Crystal, Symmetry, Case, Functional, Remark, Result
Pt2Al3, P-3m1, "isolated 0.63 nm thick (01-12) slab, 9 atomic layers, 300 K, current along [01-1-1]", PBEsol on rescaled r²SCAN geometries, not checked against measurements, ballistic conductance per width G/W at -0.2 eV relative to the Fermi level 4.08 G₀/nm; ballistic conductance per width G/W at -0.1 eV relative to the Fermi level 3.84 G₀/nm; ballistic conductance per width G/W at +0.1 eV relative to the Fermi level 2.72 G₀/nm; ballistic conductance per width G/W at +0.2 eV relative to the Fermi level 2.43 G₀/nm
SiCl4* on Mo3Si(110) (Si-terminated) with 16.3 O per nm² pre-adsorbed, -, 1.35 nm² cell, rev-vdW-DF2, this method missed its lab check on clean surfaces; the surface itself rearranges; the layer rearranges into a lower form than its reference; the search may have missed a lower arrangement of the layer; may include a further rebuilding of the surface, adsorption energy ΔE_ads (exothermic negative) -0.42 eV; change in adsorption energy relative to the clean surface (positive = weaker binding) 0.01 eV
amorphous In-Ga-Zn oxide (In:Ga:Zn = 1:4:1), -, "O atom (bonded to 3 Ga at 1.85 to 2.08 Å), defect-free, quenched sample 6", r²SCAN with semicore states, such values missed their lab check; a learned potential made the glass, nuclear quadrupole coupling constant C_Q of ¹⁷O 5.39 MHz
the reaction 2 Ni(acac)2(g) + 7 AlI3(g) + 13/2 H2(g) → Ni2Al3(s) + 4 Al(acac)I2(g) + 13 HI(g), -, acac: acetylacetonate, r²SCAN+rVV10//rev-vdW-DF2, "this method missed its lab check, putting depositions too far uphill", ΔE_elec of reaction -0.63 eV; Gibbs free energy change at 200 °C for gaseous reactants and products each at 1 bar -1.72 eV; Gibbs free energy change at 300 °C for gaseous reactants and products each at 1 bar -1.90 eV; Gibbs free energy change at 400 °C for gaseous reactants and products each at 1 bar -2.09 eV
amorphous Ga-Zn oxide (Ga:Zn = 1:2), -, "O atom (bonded to 1 Ga and 2 Zn; to 1 Ga and 3 Zn without the defect; 2.91 Å from the defect) at an O vacancy (charge +2; the missing O was bonded to 1 Ga and 3 Zn; nearest metals Zn at 2.1 Å, Zn at 2.3 Å, Zn at 2.5 Å, Ga at 3.1 Å and Zn at 3.3 Å)", r2SCAN, "not checked against measurements; a learned potential made the glass; includes a lasting rearrangement of the glass; without the cell's charged background, about 0.2 eV higher per unit of positive charge; with the core hole its sign may differ", initial-state O 1s core-level binding energy shift relative to the O average in the defect-free film -0.35 eV; initial-state ΔBE(O 1s) vs. the same atom without the defect 0.31 eV
hydroxyl-covered monoclinic HfO2(-111) with OH densities of 2.3 nm⁻² (terminal) and 2.3 nm⁻² (bridging), -, "C atom (in C10H24N3W; bonded to 3 H and C; 4.8 Å above the adsorbate-free surface's top heavy atom; one of 3 alike) of the adsorbed product of the step O-H* + W(NtBu)2(NMe2)2 → O-W(NtBu)2(NMe2)* + HNMe2, coverage 0.76 per nm²", PBEsol ΔSCF on r²SCAN+rVV10 geometries, not checked against measurements; the product may have lower forms, core-level C 1s binding-energy shift (relative to C bonded to 3 H and C in gaseous W(NtBu)2(NMe2)2) 0.11 eV
GaN, -, "F-for-N substitution complexed with a Mn-for-Ga substitution (F(N)–Mn(Ga)), charge -1, spin 5/2, about C1 symmetry, nucleus: F with 2 Ga at 1.88 to 2.13 Å and 1 Mn at 2.09 Å, part of the defect, 2.09 Å from the atom with the most spin", DD-PBE0 on HSE06 geometries, -, isotropic part of the fluorine-19 hyperfine coupling 86.4 MHz; ¹⁹F dipolar hyperfine coupling T (A∥ = A_iso + 2T) 9.41 MHz; spin-up minus spin-down electron count in the atom's Voronoi cell 0.063 electrons
α-quartz SiO2, P3221, "Zr on Si's site next to a vacancy of Si, net spin 0 μB at charge -2 and 1 μB at charge -3, in a metastable form at charge -2", HISS, it has rearranged away from the named sites; the same atoms are lower as another defect; one charge is never the lowest (negative U); an unsure charge correction, configuration coordinate displacement ΔQ for the -2/-3 transition 10.24 amu^½ Å; ΔR_max between charge states -2 and -3 1.05 angstrom
Ga-Zn-O in the amorphous phase (Ga:Zn at. ratio 5:1), -, "13 O atoms (those within 4 Å of the defect) at an O vacancy (charge 0; the missing O was bonded to 1 Ga and 2 Zn; nearest metals Ga at 1.5 Å, Zn at 1.6 Å, Zn at 2.5 Å, Ga at 3.2 Å and Ga at 3.5 Å)", r2SCAN, not checked against measurements; a learned potential made the glass, "average O 1s XPS binding-energy shift (initial-state approximation, referenced to the same atoms without the defect) 0.00 eV"
gas-phase protolysis Ni(acac)2 + (CH3)3CNH2 → Ni((CH3)3CNH)(acac) + Hacac, -, "Hacac: acetylacetone (enol), acac: acetylacetonate", ωB97M-V//ωB97X-D3(BJ), this method missed its lab check on transition metals' reaction enthalpies; a ground state's spin is unsure, enthalpy of reaction at 298 K 119.2 kJ/mol; ΔG of reaction at 100 °C and 1 bar 115.6 kJ/mol; ΔG of reaction at 200 °C and 1 bar 115.0 kJ/mol; ΔG of reaction at 300 °C and 1 bar 114.5 kJ/mol; ΔG of reaction at 400 °C and 1 bar 114.1 kJ/mol
CH3CHCH2* → CH2CHCH2* + H* on the Ni-terminated δ-Ni2Si(100) surface (b < a < c setting) with 13.4 Si/nm² preadsorbed, -, 1.05 nm² cell, harmonic transition-state theory on r²SCAN+rVV10//rev-vdW-DF2, "the same calculation in rev-vdW-DF2 missed its lab check on clean surfaces' barriers; the surface itself rearranges; the barrier may be too high, as the path starts above the reactants' lowest state", "log10 of the forward rate constant in s⁻¹ at 200 °C -0.2; log10 of the forward rate constant in s⁻¹ at 300 °C 2.2; log10 of the forward rate constant in s⁻¹ at 400 °C 3.9; common logarithm of the rate constant of the back reaction in s⁻¹ per site, at 300 °C and unit coverages -1.3"
amorphous In-Ga-Zn oxide (In:Ga:Zn = 1:1:2), -, "O atom (bonded to 1 In and 3 Zn at 1.88 to 2.27 Å), defect-free, quenched sample 7", LAK on r²SCAN geometries, such values missed their lab check; a learned potential made the glass, nuclear quadrupole coupling constant C_Q of ¹⁷O 2.42 MHz
gaseous Mo(CO)5(PF3), -, name: pentacarbonyl(trifluorophosphine)molybdenum, G0W0@ωB97X-D3(BJ)//ωB97X-D3(BJ), not checked against measurements, "binding energy of occupied level 19, counted from the highest, with levels of like energy grouped 39.9 eV"
In-Zn-O in the amorphous phase (In:Zn at. ratio 5:1), -, "O atom (bonded to 4 In; 3.50 Å from the defect) at an O vacancy holding two H (charge +2; as one H on metal and a hydroxyl; the missing O was bonded to 2 In and 1 Zn; nearest metals Zn at 1.8 Å, In at 2.2 Å, In at 2.5 Å, In at 3.4 Å and In at 3.4 Å)", r2SCAN, such values missed their lab check; a learned potential made the glass, nuclear quadrupole coupling constant C_Q of ¹⁷O 3.68 MHz; asymmetry parameter η of the electric field gradient tensor 0.43
H-passivated Si(111), -, "reaction SiH3CH3(g) + H* → SiH2CH3* + H2(g) (exchange with a surface group; the two bonds swap partners) at a surface Si atom, 1.15 nm² cell", rev-vdW-DF2//r²SCAN+rVV10, not checked against measurements, ΔE‡ (from the adsorbed state) 2.33 eV; transition state energy with respect to the isolated reactants 2.16 eV; reverse barrier from the adsorbed products 2.46 eV; overall energy barrier including desorption (largest rise from any state to a later one) 2.33 eV
elementary step SiH3Cl* → SiH2Cl* + H* on TaSi2(10-12) (Si termination) with CH3 pre-adsorbed at 7.9 per nm², -, 1.53 nm² cell, harmonic transition-state theory on rev-vdW-DF2, this method missed its lab check on clean surfaces' barriers; the surface itself rearranges; the layer has a lower arrangement that the search missed, "common logarithm of the rate constant of the back reaction in s⁻¹ per site, at 300 °C and unit coverages 2.5"